DFT results

At the transition-state theory on r²SCAN+rVV10 level, the reaction C4H7O2* + H2 → nPrCOOH + H* at a full inhibitor layer of butanoic acid (bound by nPrCOOH + OH* → C4H7O2* + H2O; 0.7 per nm²) on methyl-terminated amorphous SiO$_{2}$ with residual OH (2.8 Si-CH$_{3}$ and 1.4 OH per nm²), a model of SiOCH (1.45 nm² cell, gas at 10 Pa) (remark: this method missed its lab check on layers' densities and losses; one patch of a glass that a learned potential made; the slab may have a lower form) shows a log10 of the site-normalised net rate (s⁻¹) at 150 °C, parallel reactions not considered of -15.4, a log10 of the site-normalised net rate (s⁻¹) at 250 °C, parallel reactions not considered of -12.0, a log10 of the site-normalised net rate (s⁻¹) at 350 °C, parallel reactions not considered of -9.7 and a log10 of the site-normalised net rate (s⁻¹) at 450 °C, parallel reactions not considered of -8.1.

At the transition-state theory on optB88-vdW//r²SCAN+rVV10 level, the reaction Ru(tmm)(CO)3 → Ru(tmm)(CO)2* + CO* (Ru(tmm)(CO)3 = tricarbonyl(trimethylenemethane)ruthenium) at a full inhibitor layer of p-toluidine (bound by toluidine → C7H8N* + ½ H2; 1.9 per nm²), less one molecule per cell, on bare Ru(0001) (1.57 nm² cell, gas at 10 Pa) (remark: not checked against measurements; an unconfirmed saddle; the product can fall back, so it assumes a further step that takes 1 s; with estimated vibrations) shows a log10 of the site-normalised net rate (s⁻¹) at 150 °C, parallel reactions not considered of 2.5, a log10 of the site-normalised net rate (s⁻¹) at 250 °C, parallel reactions not considered of 2.0 and a log10 of the site-normalised net rate (s⁻¹) at 350 °C, parallel reactions not considered of 1.7.

According to transition-state theory on rev-vdW-DF2//r²SCAN+rVV10, the reaction C4H12NSi* → CH3* + C3H9NSi* at a full inhibitor layer of bis(dimethylamino)dimethylsilane (bound by SiMe2(NMe2)2 → SiC4H12N* + C2H6N*; 1.1 per nm²) on bare TiN(100) (1.78 nm² cell) (remark: r2SCAN+rVV10 missed its lab check on layers' densities and losses; faster ways of decomposing weren't searched; the product can fall back, so it assumes a further step that takes 1 s; the products may lie far above their lowest places; with estimated vibrations) has a log10 of the site-normalised net rate (s⁻¹) at 150 °C, parallel reactions not considered of -17.5, a log10 of the site-normalised net rate (s⁻¹) at 250 °C, parallel reactions not considered of -14.2, a log10 of the site-normalised net rate (s⁻¹) at 350 °C, parallel reactions not considered of -12.0 and a log10 of the site-normalised net rate (s⁻¹) at 450 °C, parallel reactions not considered of -10.4.

According to transition-state theory on ωB97M-V//r²SCAN+rVV10, the reaction O-H* + HfCl4 → O-HfCl3* + HCl at a full inhibitor layer of trichloro(propyl)silane (bound by Si(nPr)Cl3 + H* → SiC3H7Cl2* + HCl; 2.5 per nm²), less one molecule per cell, on amorphous HfO$_{2}$ surface bearing 6.7 OH groups per nm² (1.19 nm² cell, gas at 10 Pa) (remark: not checked against measurements; one patch of a glass that a learned potential made; with estimated vibrations) has a log10 of the site-normalised net rate (s⁻¹) at 150 °C, parallel reactions not considered of 0.5, a log10 of the site-normalised net rate (s⁻¹) at 250 °C, parallel reactions not considered of 2.9 and a log10 of the site-normalised net rate (s⁻¹) at 350 °C, parallel reactions not considered of 3.9.